First-principles data

| Crystal | Space group | Case | Method | Remark | Result |
|---|---|---|---|---|---|
| ordered Mg$_{0.5}$Zn$_{0.5}$O | Pmc2$_{1}$, #26 | Ba dopant on a Zn site ($\mathrm{Ba_{Zn}}$), ordered alloy | HSE06 hybrid DFT | - | highest stable charge 1 e; lowest stable charge 0.00 e |
| amorphous GeSe$_{2}$ network | - | reaction Ge-Se + H2S → Ge-SH + H-Se of one molecule with one Ge-Se bond, one representative site, d(Ge–Se) = 2.39 Å, ∠Ge–Se–Ge = 80°, attacked Ge bound to 4 Se, leaving Se to 2 Ge | PBE0-D3(BJ) on r²SCAN+rVV10 geometries | not checked against measurements; a learned potential made the glass | energy of the molecule beside the bond before it reacts (relative to the free gas and the empty glass) 0.20 eV |
| m-HfO$_{2}$ | - | Rh dopant on a Hf site ($\mathrm{Rh_{Hf}}$), charge 0, spin 1/2, about C1 symmetry, nucleus: O with 3 Hf at 2.15 to 2.30 Å and 1 Rh at 2.17 Å, 2.17 Å from the atom with the most spin | HSE06 hybrid DFT | - | isotropic ¹⁷O hyperfine coupling a -5.71 MHz; axial ¹⁷O hyperfine coupling b (A∥ = a + 2b) -2.36 MHz; quadrupole coupling eQVzz/h of ¹⁷O -3.74 MHz; field-gradient asymmetry η 0.21; net spin on the atom (in its Voronoi cell) 0.009 electrons; net s spin on the atom (in its PAW sphere) 0.001 electrons |
| perovskite cell of 8 CaTiO$_{3}$ units with 1 of its titanium atoms replaced by carbon | - | zero-stress equilibrium geometry, P1 symmetry | r²SCAN+rVV10 | not checked against measurements | largest displacement of O from its ideal site 0.75 Å |
| zincblende GaP | - | Pt dopant on a Ga site ($\mathrm{Pt_{Ga}}$), net magnetization 2 μB (q = +1), 3 μB (q = 0) | HSE06 hybrid DFT | the spin is unsure; such barriers missed their lab check, and real ones can be far lower | Marcus capture barrier (hole capture at charge 0) 0.05 eV |
| wurtzite BeO | P6$_{3}$mc, #186 | Nb dopant on a Be site ($\mathrm{Nb_{Be}}$), atoms exchanged with reservoirs of the pure elements | HSE06 hybrid DFT | a hybrid suits this metal reservoir poorly; not checked against measurements | formation energy with Fermi level at valence band top (charge -1) 15.77 eV; formation energy with Fermi level at valence band top (charge -2) 24.16 eV; formation energy with Fermi level at valence band top (charge -3) 32.58 eV; formation energy with Fermi level at valence band top (charge -4) 41.64 eV |
| oxygen vacancy in amorphous Sn–Zn–O (Sn:Zn = 1:1) | - | O coordination 1 Sn + 2 Zn, mean of 4 sites | HSE06 hybrid DFT | a learned potential made the glass; not checked against measurements | lowest single-hop barrier (charge +2, the vacancy moves) 0.53 eV |
| reaction Ni(tmeda)(C2H4)Cl* → Ni(tmeda)Cl* + C2H4* on Al-terminated NiAl(100) | - | tmeda: tetramethylethylenediamine | rev-vdW-DF2 | this method missed its lab check; a bond is so stretched that an adsorbate may be little more than its pieces; an earlier saddle may be higher; further bonds break past the saddle | activation barrier from the adsorbed reactant 0.05 eV |